{"formula": "interface between amorphous Tm2O3 and 4H-SiC", "xc": "r2SCAN with hybrid band edges", "remark": "a learned potential made the glass; 4f levels left out", "ΔEv (4H-SiC relative to Tm2O3) [eV]": 2.58}
{"formula": "Te_As or Te_P at the In0.5Ga0.5As/InP(001) interface", "case": "1.43 x 10^14 cm^-2", "xc": "r2SCAN", "impurity segregation energy (interface minus bulk InP) [eV]": -0.11, "impurity segregation energy (interface minus bulk In0.5Ga0.5As) [eV]": 0.09, "dopant energy in bulk In0.5Ga0.5As relative to bulk InP [eV]": -0.20}
{"formula": "Pt(111) on an InTaO4(−111) substrate", "xc": "r2SCAN+rVV10", "interfacial spacing d [Å]": 1.83}
{"formula": "Fm-3m Co2MnSi(111)/Pm-3n V3Sb(111) junction", "xc": "r2SCAN+rVV10", "interfacial work of separation [J/m²]": 5.83, "shortest interatomic distance across the interface [Å]": 2.39, "work function difference (Co2MnSi minus V3Sb) [eV]": 0.11}
{"formula": "interface between amorphous In0.8Ga0.2O1.5 and InP", "xc": "r2SCAN with hybrid band edges", "remark": "a learned potential made the glass; this method failed its lab check", "ΔEc (In0.8Ga0.2O1.5 relative to InP) [eV]": -1.061, "ΔEv (InP relative to In0.8Ga0.2O1.5) [eV]": 2.53}
{"formula": "In0.125Ga0.875Sb/Al0.5625Ga0.4375Sb heterojunction, pseudomorphic on In0.125Ga0.875Sb(001)", "xc": "HSE06+SOC", "ΔEc (Al0.5625Ga0.4375Sb relative to In0.125Ga0.875Sb) [eV]": 0.537, "ΔEv (In0.125Ga0.875Sb relative to Al0.5625Ga0.4375Sb) [eV]": 0.263, "computed band gap Eg of In0.125Ga0.875Sb [eV]": 0.416, "computed band gap Eg of Al0.5625Ga0.4375Sb [eV]": 1.216}
{"formula": "1L phosphorene contacted by Ti(10-10)", "xc": "r2SCAN+rVV10 with HSE06 band edges", "remark": "the sheet didn't stay whole; this method failed a lab check: a barrier's change between two contacts, against spectra", "n-type SBH [eV]": 1.058, "p-type SBH [eV]": 0.459}
{"formula": "monolayer GeSe on TiC(100)", "xc": "r2SCAN+rVV10", "remark": "the sheet didn't stay whole", "work of adhesion W_adh for rigid separation [J/m²]": 0.847, "height of the monolayer above the substrate surface [Å]": 2.851, "contact work function [eV]": 4.639, "vacuum level shift on adding the 2D layer [eV]": 0.362}
{"formula": "1L Bi2Te3 contacted by AuIn2(111)", "xc": "r2SCAN+rVV10", "work of adhesion W_adh for rigid separation [J/m²]": 0.475, "height of the monolayer above the substrate surface [Å]": 2.723, "contact work function [eV]": 4.202, "vacuum level shift on adding the 2D layer [eV]": 0.128}
{"formula": "P-3m1 Ta2C(0001)/Fm-3m Rh(111) junction", "xc": "r2SCAN+rVV10", "interfacial work of separation [J/m²]": 6.38, "shortest interatomic distance across the interface [Å]": 2.44, "work function difference (Ta2C minus Rh) [eV]": -0.17}
{"formula": "crystalline CdTi gate on amorphous Al2O3", "xc": "r2SCAN", "remark": "a learned potential made the glass", "work function of the separated electrode [eV]": 3.909, "work of adhesion Wad for rigid separation [J/m²]": 2.405}
{"formula": "film of Cmc21 HfGeTe4(010) on F-43m BP(110)", "xc": "r2SCAN+rVV10 with HSE06 band edges", "ΔEv (HfGeTe4 relative to BP) [eV]": 0.71, "ΔEc (HfGeTe4 relative to BP) [eV]": -0.59}
{"formula": "Pnma SrNbO3(010)/Fm-3m GeTe(100) junction", "xc": "r2SCAN+rVV10", "shortest interatomic distance across the interface [Å]": 2.94, "interfacial dipole [eV]": -1.49}
{"formula": "IrSn2 on Si(111)", "xc": "r2SCAN", "specific interfacial energy [J/m²]": 0.38}
{"formula": "substitutional As on the Si site at the WSi2(110)/Si(111) interface", "case": "1.95 x 10^14 cm^-2", "xc": "r2SCAN", "remark": "the contact is strongly strained; an idealized interface; this method failed its lab check", "total energy with the impurity replacing Si in the interior of Si minus that with it at the main interface site [eV]": 0.59, "energy at the substitutional site in the sixth Si atomic layer relative to the main interface site [eV]": 0.55, "solute energy relative to the main interface site (Si site, third atomic layer on the Si side) [eV]": 0.46, "site energy when replacing a host atom in the second silicon atomic layer, with the main interface site taken as zero [eV]": 0.00, "E(Si site, 1st atomic layer of Si) − E(main interface site) [eV]": 0.26, "energy difference ΔE (Si site in the bulk-like region of WSi2 minus main interfacial site) [eV]": 1.51}
{"formula": "Rh2P/H-terminated diamond(111)", "xc": "r2SCAN", "specific interfacial energy [J/m²]": 0.37}
{"formula": "Pm-3n Nb3Pt(111) on a P-3m1 CaMg2As2(0001) substrate", "xc": "r2SCAN+rVV10 with HSE06 band edges", "remark": "this method failed a lab check: a barrier's change between two metals on one substrate", "n-type SBH [eV]": 1.00, "p-type SBH [eV]": 0.84}
{"formula": "I-42m Cu2WS4(001) on C2221 BaNb2O6(021)", "xc": "r2SCAN+rVV10", "interfacial work of separation [J/m²]": 0.24, "shortest interatomic distance across the interface [Å]": 2.93, "interfacial dipole [eV]": 0.16}
{"formula": "Os(0001) on a β-gallia-structured Ga2O3(100) substrate", "xc": "r2SCAN+rVV10", "interfacial spacing d [Å]": 2.17}
{"formula": "interface between amorphous ZrO1.71N0.19 and 4H-SiC", "xc": "dielectric-dependent PBE0", "remark": "a learned potential made the glass", "computed gate dielectric bandgap [eV]": 4.737}
{"formula": "P63/m Si3N4(10-10) on Pnma Bi2S3(100)", "xc": "r2SCAN+rVV10 with HSE06 band edges", "ΔEv (Si3N4 relative to Bi2S3) [eV]": -0.31}
{"formula": "I4/mmm TiAl3(001) on a P-1 CaGe2O5(010) substrate", "xc": "r2SCAN+rVV10 with HSE06 band edges", "remark": "this method failed a lab check: a barrier's change between two metals on one substrate", "n-type SBH [eV]": 0.20, "p-type SBH [eV]": 4.47}
{"formula": "film of I-42d CuBSe2(101) on Ia-3 Gd2O3(110)", "xc": "r2SCAN+rVV10 with HSE06 band edges", "remark": "4f levels left out", "ΔEv (CuBSe2 relative to Gd2O3) [eV]": 2.44, "ΔEc (CuBSe2 relative to Gd2O3) [eV]": -0.61}
{"formula": "H interstitial at the Pd(001)/GaAs(001) interface", "case": "1.56 x 10^14 cm^-2", "xc": "HSE06", "remark": "an idealized interface; the same calculation in r2SCAN failed its lab check on Si and Ge", "impurity segregation energy (interface minus bulk GaAs) [eV]": -2.40, "E_seg (from bulk Pd) [eV]": -0.12, "partitioning energy (bulk Pd minus bulk GaAs) [eV]": -2.28}
{"formula": "Pm-3m TmTl(110)/Pna21 ZnGeN2(010) junction", "xc": "r2SCAN+rVV10", "remark": "this method failed a lab check: work of separation", "interfacial work of separation [J/m²]": 2.25}
{"formula": "Ta(110) on a LiF(001) substrate", "xc": "r2SCAN+rVV10 with HSE06 band edges", "n-type SBH [eV]": 4.87}
{"formula": "Cmc21 Ca3Ti2O7(100) on P4/nmm BiOI(001)", "xc": "r2SCAN+rVV10 with HSE06 band edges", "ΔEv (Ca3Ti2O7 relative to BiOI) [eV]": 1.31}
{"formula": "TaSi2 on Si(111), with segregated Sn", "xc": "r2SCAN", "specific interfacial energy [J/m²]": 1.82}
{"formula": "Al0.875Ga0.125As0.5Sb0.5/In0.25Al0.75As0.6875Sb0.3125 heterojunction, pseudomorphic on InP(001)", "xc": "HSE06+SOC", "ΔEc (In0.25Al0.75As0.6875Sb0.3125 relative to Al0.875Ga0.125As0.5Sb0.5) [eV]": -0.014, "ΔEv (Al0.875Ga0.125As0.5Sb0.5 relative to In0.25Al0.75As0.6875Sb0.3125) [eV]": 0.026, "computed band gap Eg of Al0.875Ga0.125As0.5Sb0.5 [eV]": 1.558, "computed band gap Eg of In0.25Al0.75As0.6875Sb0.3125 [eV]": 1.570}
{"formula": "Pm-3m FeNi3(111) on R-3m Ge4As2Te7(0001)", "xc": "r2SCAN+rVV10 with HSE06 band edges", "remark": "this method failed a lab check: a barrier's change between two metals on one substrate", "p-type SBH [eV]": 0.10}
{"formula": "ZrB2 on ZnTe(001)", "xc": "r2SCAN with HSE06 band edges", "remark": "this method failed a lab check: a barrier's change between two contacts on one III–V crystal; this method failed a lab check: a barrier's change between two nitrides or other such compounds on Si or Ge", "n-type SBH [eV]": 0.87, "p-type SBH [eV]": 1.09}
{"formula": "interface between amorphous AlScO3 and GaAs", "xc": "dielectric-dependent PBE0", "remark": "a learned potential made the glass; this method failed its lab check", "computed gate dielectric bandgap [eV]": 6.532}